{"compound": "Ag4CuIn", "space_group": "P4/mmm", "system": "(110) surface, 4.2 Å film", "method": "r2SCAN", "average nearest-neighbour interatomic distance [Å]": 2.694, "slab thickness between the outermost nuclei [Å]": 3.404, "minimum distance between any two atoms [Å]": 2.535}
{"compound": "Cs2MoOCl5(100)", "space_group": "I4mm, no. 107", "system": "3.6 Å thick layer", "method": "HSE06", "largest single-site spin moment (m_max) [μB]": 0.485}